Computed values

Task: estimate the r2SCAN result for the point defect Cl_{O} in spinel LiO4Ti2 [Fd-3m] (6.25% Cl doping).
Answer: density of states within about 0.4 eV of the Fermi level 0.399 states/eV per atom

Q: What does SevenNet-0 (machine-learned potential) give for a rock-salt ClLi(110) slab [Fm-3m] (7.2 Å thin film)?
A: The surface energy is 0.29 J/m2.

Q: What does PBE give for a tetragonal Rh2TiW(110) slab [P4/mmm] (7.9 Å thin film)?
A: The density of states within about 0.2 eV of the Fermi level is 1.041 states/eV per atom.

Q: What does r2SCAN give for tetragonal HfO8Si2Zr [I-4]?
A: The volume is 9.8 Å³/atom.

Task: estimate the PET-MAD-S 1.6+D3(BJ) (machine-learned potential) result for a zinc-blende AlAs(110) slab (18.2 Å thin film).
Answer: surface energy 1.00 J/m2

Task: estimate the PBE+U result for orthorhombic ordered Hf0.25Zr0.75O2 [Amm2].
Answer: mean electronic relative permittivity 5.425 and long-wavelength refractive index (mean over directions) 2.329

Q: What does MACE-MPA-0 (machine-learned potential) give for trigonal Cl6Cs5Rb [P-3m1]?
A: The energy of formation is -2.06 eV/atom.

Q: What does BLYP give for the point defect Au_{Ni} (site 1 of 2) in rhombohedral HfNi2O6Ti [R3] (1/8 substitution) (remark: doubtful: it includes the strain energy of another functional's geometry)?
A: The substitution energy is 3.36 eV.

Q: What does PBEsol give for monoclinic ordered Pt2Ge0.5Si0.5 [C2/m]?
A: The density of states within about 0.2 eV of the Fermi level is 0.251 states/eV per atom, the shear modulus (Hill average) is 65.95 GPa and the Young's modulus (Hill average) is 179.5 GPa.

Task: estimate the PBEsol result for trigonal Cd2Mg3Te6Zn [P31m].
Answer: bulk modulus 40 GPa

Q: What does r2SCAN give for the point defect O_{i}^{0} in cubic CGe3Si4 [P-43m] (32-atom supercell)?
A: The density of states within about 0.4 eV of the Fermi level is 0.037 states/eV per atom.

Task: estimate the vdW-DF2 result for the (010) surface of M'-YTaO4 [P2/c] (10.8 Å film) (remark: doubtful: it includes the strain energy of another functional's geometry).
Answer: surface energy 0.71 J/m2

Task: estimate the PBE result for the point defect Ge_{Si}^{0} (site 3 of 5) in monoclinic GeSi2 [Cm] (supercell of 36 atoms, under germanium-rich conditions) (remark: doubtful: it includes the strain energy of another functional's geometry).
Answer: defect formation energy 0.12 eV

Task: estimate the PBE result for monoclinic As4LaSr2Ta [C2/m].
Answer: volume 26.7 Å³/atom

Q: What does HSE06 give for dolomite C2CaMgO6?
A: The calculated widest gap near the Fermi level is 7.154 eV and the calculated gap between filled and empty levels is 7.154 eV.

In experiments on undoped GaInO3 (β-Ga2O3 type, C2/m), the band gap is 3.3 eV (approximate).
Q: What does r2SCAN give for the point defect Ge_{Ga} in rhombohedral GaInO3 [R32] (25% Ge doping)?
A: The calculated widest gap near the Fermi level is 1.499 eV and the calculated gap between filled and empty levels is 0.000 eV.

Task: estimate the PBE result for an orthorhombic AlGaP3Tl(010) slab [Imm2] (6.0 Å thin film).
Answer: electron affinity 4.77 eV

Q: What does RPBE give for a hexagonal AgRu(11-20) slab [P-6m2] (5.4 Å thin film)?
A: The density of states within about 0.2 eV of the Fermi level is 1.188 states/eV per atom.

Q: What does WC give for a sheet of Cd3MgO8Sn4 (remark: doubtful)?
A: The electron affinity is 3.03 eV.

Q: What does PBE give for BeMgO2 [P3m1]?
A: The lattice constant a is 3.031 Å, the lattice constant c is 4.845 Å, the density is 2.813 g/cm³, the mean distance to the nearest neighbour is 1.728 Å and the shortest distance between two atoms is 1.593 Å.

Task: estimate the LDA result for a tetragonal ordered Sc0.5Al0.5N(110) slab [P4/mmm] (10.7 Å thin film).
Answer: electron affinity 2.71 eV

Task: estimate the PBE+D3(BJ) result for a sheet of trigonal PtSTe [P3m1] (1-layer-thick film).
Answer: cleavage energy 0.94 J/m2

Task: estimate the r2SCAN result for a tetragonal N5Nb4Ti(110) slab [I4/mmm] (8.8 Å thin film).
Answer: density of states within about 0.2 eV of the Fermi level 0.439 states/eV per atom

Task: estimate the LDA result for the (11-20) surface of HgSnN2 [P3m1] (5.3 Å film) (remark: doubtful: it includes the strain energy of another functional's geometry).
Answer: surface energy 1.09 J/m2